| Compound | Space group | Method | Remark | Result |
|---|---|---|---|---|
| Ca2AuGa5 | Cmcm | r2SCAN meta-GGA | - | calculated electronic band gap Eg with SOC included 0.00 eV |
| triclinic PuC₁₀O₂N₂H₁₀Cl₄ | P-1, triclinic | r2SCAN+rVV10 | - | EFG Vzz (N) 1.50 ×10²¹ V/m²; nitrogen electric field gradient (EFG) asymmetry parameter 0.41; N quadrupolar coupling magnitude 0.743 MHz; highest N NQR frequency 0.633 MHz; EFG Vzz (O) 2.38 ×10²¹ V/m²; oxygen electric field gradient (EFG) asymmetry parameter 0.09 |
| monoclinic C₁₀H₈I₂N₂Pd | C2/c, monoclinic | r2SCAN+rVV10 | - | energy above hull (E_hull) 225 meV/atom; cohesive energy per atom 4.94 eV per atom; theoretical density 2.97 g/cm³; heat of formation with spin-orbit effects included -0.034 eV per atom |
| monoclinic SnBiBS₄ | P2₁, monoclinic | r2SCAN+rVV10 | - | EFG Vzz (B) 2.69 ×10²¹ V/m²; boron electric field gradient (EFG) asymmetry parameter 0.03; B quadrupolar coupling magnitude 2.64 MHz; highest B NQR frequency 1.32 MHz |
| Sc4SbTe3 | Cmmm | r2SCAN+rVV10 | metallic, and in good metals electrons carry most of the heat | B/G ratio 1.86; longitudinal speed of sound 4.58 km s⁻¹; shear-wave speed cs 2.56 km s⁻¹; mean acoustic wave velocity 2.85 km s⁻¹; Debye temperature TD 290 K; minimum lattice thermal conductivity κ_min 0.63 W/(m K) |
| hexagonal Ir₆CoCr | P-6m2, hexagonal | r2SCAN meta-GGA | - | minimum Co–Ir interatomic distance 2.65 Å; minimum Cr–Ir interatomic distance 2.65 Å |
| CoRuZnGa | I-4m2 | r2SCAN meta-GGA | - | Ga 4s orbital occupancy per atom 1.2; occupied Ga 4s band centre relative to EF -7.46 eV; Ga 4p orbital occupancy per atom 2.6; occupied Ga 4p band centre relative to EF -3.96 eV |
| FeTeBr7 | P1 | r2SCAN+U+rVV10 | - | rate of change of the band gap with pressure -113 meV/GPa; calculated hydrostatic deformation potential of the gap (dE_g/dlnV) 1.36 eV; calculated change in the smallest direct energy gap per unit volumetric strain 1.13 eV; logarithmic volume derivative of the magnetic moment 0.04; bulk modulus B 12.1 GPa |
| tetragonal Pd₂Rb₃Br₇ | I4/mmm, tetragonal | r2SCAN+rVV10 shifted to the HSE06 gap | - | index of refraction at 589 nm for light polarized perpendicular to the c-axis 2.74; refractive index along the c axis at 589 nm 2.25 |
| hexagonal Zn₃Rh₂NiZr₃ | P-62m, hexagonal | r2SCAN meta-GGA | - | shear modulus 41.2 GPa; elastic modulus (E) 113 GPa; Poisson's coefficient ν 0.37; theoretical density 8.30 g/cm³; bulk modulus B 150 GPa; A^U 1.1 |
| CsNaThBr6 | P-31c | HSE06 hybrid DFT | - | calculated lowest direct bandgap 5.76 eV; calculated electronic band gap Eg with SOC included 5.56 eV; calculated lowest direct bandgap including spin-orbit interaction 5.63 eV |
| tetragonal ZnPd₄Ba₂Sb₃ | P-4m2, tetragonal | r2SCAN meta-GGA | - | avg. Bader charge (Ba) 1.29 e; avg. Bader charge (Pd) -0.63 e; avg. Bader charge (Zn) 0.28 e; avg. Bader charge (Sb) -0.11 e |
| tetragonal In₃Pd₂Rh | P4/mmm, tetragonal | r2SCAN meta-GGA | - | net spin moment 0.02 μB per atom |
| orthorhombic Cu₅Ni₅La₂ | Pmmm, orthorhombic | r2SCAN meta-GGA | - | width of the hyperbolic region 0.00 eV; mean ε2 over 800–2500 nm (interband only, no Drude term) 51 |
| hexagonal MnErO₃ | P6₃cm, hexagonal | r2SCAN+U | - | E_form -3.10 eV per atom |
| rhombohedral Au₄PtLa | R3m, rhombohedral | r2SCAN meta-GGA | - | real part of the dielectric function at 633 nm -3.1; imaginary part of the relative permittivity at 633 nm 19 |
| tetragonal La₅As₄Br | I4/m, tetragonal | r2SCAN+rVV10 | - | interband contribution to ε2 at 0.5 eV 5.1; interband contribution to ε2 at 0.75 eV 1.7; interband contribution to ε2 at 1 eV 0.80; interband contribution to ε2 at 1.25 eV 0.39; interband contribution to ε2 at 1.5 eV 0.37; interband contribution to ε2 at 2 eV 3.8 |
| cubic Co₄FeSc | F-43m, cubic | r2SCAN meta-GGA | - | wavelength of the dip in R(λ) 560 nm; dip reflectivity R_dip 56 % |
| BaIn2Sn3 | C2/m | r2SCAN meta-GGA | - | mean Ba Bader volume 29.3 Å^3; mean In Bader volume 29.2 Å^3; mean Sn Bader volume 31.5 Å^3 |
| monoclinic Cr₃Sc₂Si₄ | P2₁/c, monoclinic | r2SCAN meta-GGA | - | m(Sc) -0.19 Bohr magnetons |
| Rb2CaHgF6 | Fm-3m | r2SCAN meta-GGA | - | conduction-band density-of-states effective mass 0.70 m_0; effective conduction band density of states (300 K) 1.5e+19 cm^-3; energy offset of the second conduction band from the first 4.05 eV; hole eff. mass 2.3 m_0; valence band DOS mass 16 m_0; effective density of states in the valence band at 300 K 1.5e+21 cm^-3 |
| monoclinic Mo₅W | C2/m, monoclinic | r2SCAN meta-GGA | - | cell volume per atom 15.7 Å³ per atom |
| RbCeBr5 | C2/c | r2SCAN+rVV10 | - | cell volume per atom 35.6 Å³ per atom |
| cubic CuIrCoTa | F-43m, cubic | r2SCAN meta-GGA | - | N(EF) with SOC 0.40 per eV per atom; cohesive energy with SOC 5.87 eV per atom |